- amorphous InGaZnO4 cooled from the melt at 270 K/ps, Zn atom (with a share of the trapped electrons; neighbours O at 1.89, 1.94 and 2.07 Å; nearest metal In at 2.50 Å; 3.5 Å from the defect) at interstitial H (charge -1; as a hydroxyl; nearest metals Ga at 2.5 Å, Zn at 2.6 Å, Ga at 2.6 Å, In at 2.8 Å and Ga at 3.0 Å): r²SCAN (remark: not checked against measurements; a learned potential made the glass; metals trap two of the electrons, and in HSE06 such forms are almost never as stable as charge +1; includes a lasting rearrangement of the glass; without the cell's charged background, about 0.2 eV higher per unit of positive charge; with the core hole its sign may differ) initial-state zinc 1s core-electron binding energy minus its mean value in the film without defects 0.38 eV, initial-state Zn 1s core-level shift (CLS) from the same atom's binding energy in the pristine structure 0.78 eV